Computed values

hexagonal vanadium aluminum carbide (P6₃/mmc), Mnᵢ diffusion by PBEsol on r2SCAN geometries (remark: not checked against measurements) => migration barrier (within the (001) plane) 0.35 eV, upper bound on the migration barrier (in all three dimensions) 4.16 eV, solution energy at the highest saddle (against bulk Mn) 3.78 eV
TiTaN2 (I41/amd), Ge migration by the vacancy mechanism, an ordered alloy, on N's site, paired with a vacancy of N by r²SCAN (remark: not checked against measurements; activation energies built on it missed their lab check) => migration barrier (within the (001) plane) 2.66 eV, upper bound on the migration barrier (in all three dimensions) 2.86 eV, top of the highest hop in which the guest moves (above the lowest guest-vacancy pair) 2.66 eV
cubic scandium oxide, Beᵢ diffusion, path: the lowest for long-range travel, charge +2 by GGA-PBEsol (remark: not checked against measurements) => migration barrier 1.49 eV, migration volume (positive if pressure raises the barrier) -5.4 Å³, slope of the migration barrier with tensile biaxial strain in the (001) plane (minimum over orientations) -2 meV/%, slope of the migration barrier with tensile biaxial strain in the (001) plane (maximum over orientations) 109 meV/%, slope of the migration barrier with tensile strain under uniaxial stress along [110] (minimum over orientations) -7 meV/%, slope of the migration barrier with tensile strain under uniaxial stress along [110] (maximum over orientations) 89 meV/%
hexagonal tantalum diboride (P6/mmm), gold diffusion by exchange with a vacancy, on Ta's site, paired with a vacancy of Ta by RPBE on r2SCAN geometries (remark: not checked against measurements; activation energies built on it missed their lab check) => migration barrier (within the (001) plane) 5.50 eV, upper bound on the migration barrier (in all three dimensions) 7.52 eV, top of the highest hop in which the guest moves (above the lowest guest-vacancy pair) 5.50 eV
Re (P63/mmc), Pt migration by the vacancy mechanism, on Re's site, paired with a vacancy of Re by RPBE on r2SCAN geometries (remark: not checked against measurements) => migration barrier (in all three dimensions) 2.07 eV, top of the highest hop in which the guest moves (above the lowest guest-vacancy pair) 2.07 eV, solute-vacancy binding energy (positive if they attract) 0.12 eV
TaN (P-62m), Co migration by the vacancy mechanism, on Ta's site, paired with a vacancy of Ta by RPBE on r2SCAN geometries (remark: not checked against measurements; a lower path may be missing; activation energies built on it missed their lab check) => migration barrier (along [001]) 3.04 eV, top of the highest hop in which the guest moves (above the lowest guest-vacancy pair) 1.07 eV
cubic rhodium aluminide (Pm3̄m), platinum diffusion by exchange with a vacancy, on Al's site, paired with a vacancy of Al by optB86b-vdW on r2SCAN geometries (remark: not checked against measurements; an upper bound; activation energies built on it missed their lab check) => migration barrier (in all three dimensions) 2.35 eV, top of the highest hop in which the guest moves (above the lowest guest-vacancy pair) 1.38 eV
hexagonal titanium diboride (P6/mmm), Snᵢ diffusion by r²SCAN (remark: not checked against measurements; a lower path may be missing) => migration barrier (within the (001) plane) 3.53 eV, upper bound on the migration barrier (in all three dimensions) 4.71 eV, migration barrier as a true interstitial, never resting on a host atom's site 4.75 eV
cubic hafnium carbide (Fm3̄m), Znᵢ diffusion by r²SCAN (remark: not checked against measurements) => migration barrier (in all three dimensions) 1.72 eV, solution energy at the highest saddle (against bulk Zn) 7.99 eV
3C-SiC (F-43m), S migration by the vacancy mechanism, path: the lowest for long-range travel, on Si's site, paired with a vacancy of Si, charge 0 by GGA-PBEsol (remark: not checked against measurements) => migration barrier 4.49 eV, migration volume (positive if pressure raises the barrier) 1.4 Å³, slope of the migration barrier with tensile biaxial strain in the (001) plane (minimum over orientations) -132 meV/%, slope of the migration barrier with tensile biaxial strain in the (001) plane (maximum over orientations) 192 meV/%, slope of the migration barrier with tensile strain under uniaxial stress along [110] (minimum over orientations) -81 meV/%, slope of the migration barrier with tensile strain under uniaxial stress along [110] (maximum over orientations) 154 meV/%
hexagonal vanadium nitride (P6̄m2), Agᵢ diffusion by HSE06 on r2SCAN geometries (remark: not checked against measurements; a lower path may be missing; a hybrid on so coarse a k-mesh is unreliable in a metal) => migration barrier (in all three dimensions) 1.15 eV
zinc-blende gallium phosphide (F4̄3m), V_P-mediated Se_P diffusion, path: the lowest for long-range travel, charge -2 by GGA-PBEsol (remark: not checked against measurements) => migration barrier 2.54 eV
Ti2CN (I41/amd), Fe migration by the vacancy mechanism, an ordered alloy, on Ti's site, paired with a vacancy of Ti by PBEsol on r2SCAN geometries (remark: not checked against measurements; activation energies built on it missed their lab check) => migration barrier (in all three dimensions) 3.69 eV, top of the highest hop in which the guest moves (above the lowest guest-vacancy pair) 2.36 eV
diffusion of the B interstitial or interstitialcy along the Σ3 (111)[1-10] symmetric tilt grain boundary in diamond-cubic Si, charge +1 by DD-PBE0 (remark: not checked against measurements; no finite-size charge correction; its electronic state is unsure; not relaxed in its magnetic state) => migration barrier (along [1-10]) 1.00 eV, migration barrier (along [11-2]) 1.00 eV, migration barrier in the easiest direction minus the bulk's 0.18 eV
RuSi (Pm-3m), Ca migration by the vacancy mechanism, on Ru's site, paired with a vacancy of Ru by RPBE on r2SCAN geometries (remark: not checked against measurements; an upper bound; activation energies built on it missed their lab check) => migration barrier (in all three dimensions) 3.15 eV, top of the highest hop in which the guest moves (above the lowest guest-vacancy pair) 1.67 eV
cubic hafnium nitride (Fm3̄m), Beᵢ diffusion by r²SCAN (remark: not checked against measurements) => migration barrier (in all three dimensions) 1.95 eV, solution energy at the highest saddle (against bulk Be) 6.82 eV, energy of the true interstitial above the lowest form, where it takes a host atom's site 0.59 eV, migration barrier as a true interstitial, never resting on a host atom's site 1.36 eV
cubic trinickel silicide (Pm3̄m), ruthenium diffusion by exchange with a vacancy, on Ni's site, paired with a vacancy of Ni by PBEsol on r2SCAN geometries (remark: not checked against measurements; an upper bound; activation energies built on it missed their lab check) => migration barrier (in all three dimensions) 1.25 eV, top of the highest hop in which the guest moves (above the lowest guest-vacancy pair) 1.14 eV
diffusion of the pair of substitutional C and a vacancy on Si sites along the (103)[010] symmetric tilt grain boundary in C11b WSi2 by RPBE (remark: not checked against measurements) => migration barrier (along [010]) 2.00 eV, migration barrier (along [-301]) 3.13 eV, migration barrier in the easiest direction minus the bulk's 0.22 eV, migration barrier in the easiest direction minus the bulk's, plus the segregation energy -2.10 eV
tetragonal ditungsten nitride (I4₁/amd), Siᵢ diffusion by PBEsol on r2SCAN geometries (remark: not checked against measurements; the host's order may not be its lowest; a lower, disordered structure isn't counted) => migration barrier (within the (001) plane) 1.93 eV, migration barrier (in all three dimensions) 2.51 eV, solution energy at the highest saddle (against bulk Si) 6.19 eV
diffusion of the pair of substitutional Sb and a vacancy on Si sites along the (101) twin boundary in C54 TiSi2, with a the shortest axis and c the longest by GGA-PBEsol (remark: not checked against measurements) => migration barrier (along [010]) 2.01 eV, migration barrier (along [-101]) 1.64 eV, migration barrier in the easiest direction minus the bulk's 0.64 eV, migration barrier in the easiest direction minus the bulk's, plus the segregation energy -0.48 eV
hexagonal Ta₅N₆ (P6₃/mcm), Siᵢ diffusion by PBEsol on r2SCAN geometries (remark: not checked against measurements; a lower path may be missing; may be a little too low, as the path may rely on the cell's periodic images) => migration barrier (within the (001) plane) 3.75 eV, upper bound on the migration barrier (in all three dimensions) 9.14 eV, solution energy at the highest saddle (against bulk Si) 6.15 eV
diffusion of the pair of substitutional P and a vacancy on Ru sites along the Σ3 (111)[1-10] symmetric tilt grain boundary in CsCl-type RuAl by GGA-PBEsol (remark: not checked against measurements; the defect's lowest form includes an antisite, and might come apart; a path might leave an antisite behind) => migration barrier (along [1-10]) 2.32 eV, migration barrier (along [11-2]) 2.32 eV
orthorhombic molybdenum mononitride (Pnma), iridium diffusion by exchange with a vacancy, on Mo's site, paired with a vacancy of Mo, axes b < c < a by r²SCAN (remark: not checked against measurements; the perfect host can distort, which makes this less sure; activation energies built on it missed their lab check) => migration barrier (along [010]) 2.75 eV, upper bound on the migration barrier (in all three dimensions) 2.96 eV, top of the highest hop in which the guest moves (above the lowest guest-vacancy pair) 2.01 eV
diffusion of the pair of substitutional Sn and a vacancy on Si sites in bulk tetragonal MoSi2 by r²SCAN (remark: this method missed its lab check) => migration barrier 0.85 eV
hexagonal titanium (P6₃/mmc), osmium diffusion by exchange with a vacancy, on Ti's site, paired with a vacancy of Ti by PBEsol on r2SCAN geometries (remark: not checked against measurements; a lower path may be missing) => migration barrier (within the (001) plane) 0.93 eV, upper bound on the migration barrier (in all three dimensions) 1.08 eV, top of the highest hop in which the guest moves (above the lowest guest-vacancy pair) 0.93 eV
cubic nickel disilicide (Fm3̄m), iron diffusion by exchange with a vacancy, on Ni's site, paired with a vacancy of Ni by RPBE on r2SCAN geometries (remark: not checked against measurements; activation energies built on it missed their lab check) => migration barrier (in all three dimensions) 3.89 eV, top of the highest hop in which the guest moves (above the lowest guest-vacancy pair) 3.89 eV
cubic tantalum (Im3̄m), bismuth diffusion by exchange with a vacancy, on Ta's site, paired with a vacancy of Ta by optB86b-vdW on r2SCAN geometries (remark: not checked against measurements) => migration barrier (in all three dimensions) 1.10 eV, top of the highest hop in which the guest moves (above the lowest guest-vacancy pair) 0.40 eV, solute-vacancy binding energy (positive if they attract) 0.68 eV
NbB2 (P6/mmm), Ca migration by the vacancy mechanism, on Nb's site, paired with a vacancy of Nb by PBEsol on r2SCAN geometries (remark: not checked against measurements; activation energies built on it missed their lab check) => migration barrier (within the (001) plane) 6.47 eV, upper bound on the migration barrier (in all three dimensions) 9.36 eV, top of the highest hop in which the guest moves (above the lowest guest-vacancy pair) 4.73 eV
hexagonal niobium disilicide (P6₂22), titanium diffusion by exchange with a vacancy, on Nb's site, paired with a vacancy of Nb by r²SCAN (remark: not checked against measurements; an upper bound; activation energies built on it missed their lab check) => migration barrier (along [001]) 4.73 eV, upper bound on the migration barrier (in all three dimensions) 5.11 eV, top of the highest hop in which the guest moves (above the lowest guest-vacancy pair) 4.21 eV
trigonal ditantalum nitride (P3̄1m), gallium diffusion by exchange with a vacancy, on Ta's site, paired with a vacancy of Ta by r²SCAN (remark: not checked against measurements; activation energies built on it missed their lab check) => migration barrier (within the (001) plane) 3.89 eV, upper bound on the migration barrier (in all three dimensions) 4.10 eV, top of the highest hop in which the guest moves (above the lowest guest-vacancy pair) 3.46 eV
MoC (P-6m2), Cr migration by the vacancy mechanism, on Mo's site, paired with a vacancy of Mo by RPBE on r2SCAN geometries (remark: not checked against measurements; activation energies built on it missed their lab check) => migration barrier (within the (001) plane) 2.94 eV, upper bound on the migration barrier (in all three dimensions) 3.25 eV, top of the highest hop in which the guest moves (above the lowest guest-vacancy pair) 2.54 eV
hexagonal niobium nitride (P6̄m2), lanthanum diffusion by exchange with a vacancy, on Nb's site, paired with a vacancy of Nb by r²SCAN (remark: not checked against measurements; activation energies built on it missed their lab check) => migration barrier (within the (001) plane) 3.49 eV, upper bound on the migration barrier (in all three dimensions) 3.79 eV, top of the highest hop in which the guest moves (above the lowest guest-vacancy pair) 1.15 eV